DFT results

AlMe3 adsorbed on hydroxylated α-Al2O3(1-102), with 4.1 terminal OH and 4.1 bridging OH per nm² (coverage 0.82 per nm², intact) was studied in r2SCAN+rVV10 (remark: at best metastable, as a reacted form is lower in r2SCAN+rVV10), where its shortest C(adsorbate)-Al(surface) bond length equals 2.27 angstrom, its shortest Al(adsorbate)-O(surface) bond length equals 1.90 angstrom, its largest Δd(Al-C) on adsorption equals 0.070 angstrom and its largest Δd(C-H) on adsorption equals -0.013 angstrom. Within r2SCAN + Boltzmann transport with a constant relaxation time, Rh5Si3 (No. 55) (r2SCAN structure, axes c < a < b) (remark: this method missed its lab check on Hall coefficients for a constant mean free path) is found to have a normal Hall coefficient at 295 K (low field along a, negative for n-type conduction) of 1.13 ×10⁻¹⁰ m³/C, a normal Hall coefficient at 295 K (low field along b, negative for n-type conduction) of 1.83 ×10⁻¹⁰ m³/C, an ordinary weak-field Hall coefficient at 295 K with the field along the c axis (negative for electron-like carriers) of 0.046 ×10⁻¹⁰ m³/C and an ordinary Hall coefficient R_0 in the weak-field limit at 295 K, averaged over directions (negative for electron-like carriers) of 1.00 ×10⁻¹⁰ m³/C. The O_i-O_N complex in beta-Si3N4 (charge -1, Cs symmetry, atom: the defect's O with the shorter distance to its nearest Si, with 2 Si as neighbours) was studied in r2SCAN meta-GGA (remark: the structure may be metastable in r2SCAN), where its largest eigenvalue of the on-site force-constant matrix (all other atoms held fixed) equals 39.5 eV/Å², its intermediate principal value of the onsite force-constant tensor Φ_ii (all other atoms clamped) equals 11.6 eV/Å² and its self-force constant along the softest principal axis with the rest of the lattice frozen equals 5.78 eV/Å². An ordered monolayer of the phosphonic acid C10H6F17O3P (R-PO(OH)2 → RPO3H* + ½ H2, R = 1H,1H,2H,2H-perfluorodecyl) on bare Au(111) (2.75 molecules per nm², 1 per cell) was studied in rev-vdW-DF2 (remark: this kind of calculation missed its lab check; such changes were mostly too negative; without the herringbone reconstruction), where its work function shift relative to the uncoated surface equals 0.79 eV. the Σ35 (513)[11-2] symmetric tilt grain boundary in bcc Mo was studied in r2SCAN meta-GGA, where its distance from the centre of the largest interstitial void to the nearest atomic nucleus equals 2.20 angstrom. the O-site N dopant in a-InGaZnO4 (270 K/ps quench) (at an O site originally bonded to Ga at 1.83 Å, Ga at 1.99 Å, In at 2.21 Å, In at 2.45 Å, Fermi level at the conduction band minimum, against ½N2 and ½O2) was studied in r2SCAN meta-GGA (remark: a learned potential made the glass; not checked against measurements, and a related check on crystals missed; a single hole may be bound too weakly; one site in one model; may include the glass's own relaxation), where its ΔE_f (charge 0) equals 4.77 eV. CCHCHCCC adsorbed on the Ru(10-11) surface was studied in RPBE//rev-vdW-DF2 (remark: the same calculation in rev-vdW-DF2 missed its lab check), where its formation energy relative to CH4(g) and H2(g) equals 7.36 eV. In on Ti's site in TiSi2 (Fddd) (with a the shortest axis and c the longest) was studied in LAK + defect scattering theory (remark: not checked against measurements), where its direction-averaged residual resistivity per atomic percent in the dilute limit equals 36.9 μΩ cm per at.%. the gas-phase reaction Zr(MeCp)2Me(OMe) + NH3 → Zr(MeCp)Me(NH2)(OMe) + MeCpH was studied in ωB97M(2)//PBE0-D3(BJ) (remark: not checked against measurements), where its enthalpy of reaction at 298 K equals 97.5 kJ/mol. The reaction OH* + CF3COOH → O2CCF3* + H2O on methylated amorphous SiO2 (a model of SiOCH), with 2.8 Si-CH3 and 1.4 OH per nm² (1.45 nm² cell, gas at 10 Pa) was studied in transition-state theory on optB88-vdW//r2SCAN+rVV10 (remark: r2SCAN+rVV10 missed its lab check on sticking probabilities; one patch of a glass that a learned potential made; the slab may have a lower form), where its activation energy of the reaction from the adsorbed state, from the local Arrhenius slope at 250 °C equals 1.04 eV, its log10[k(250 °C)/s⁻¹] for the adsorbed precursor state reacting equals 2.2, its log10 of the back-reaction rate constant in s⁻¹ at 250 °C equals 4.8 and its log10 of the fraction of impinging molecules that react at 250 °C equals -7.8. Within optB88-vdW//rev-vdW-DF2, RhF* → Rh* + F* on B-precovered Rh(111) (23.8 B/nm²) (1.01 nm² cell) (remark: the same calculation in rev-vdW-DF2 missed its lab check on clean surfaces' barriers; the layer has a lower arrangement that the search missed; the saddle has no imaginary mode on a rigid slab; the surface itself rearranges; counts from the reactant's rearranged layer) is found to have a transition-state energy relative to that on the clean surface, both referenced to the gas phase of -2.43 eV. A Co_Ge center in Ge (net spin 1 μB at charge 0 and 2 μB at charge -1) was studied in HISS (remark: may be a broken-symmetry spin state; depends on the cell's size), where its mass-weighted atomic displacement between the relaxed 0 and -1 charge states equals 1.54 amu^½ Å and its maximum atomic displacement between charge states 0 and -1 equals 0.07 angstrom.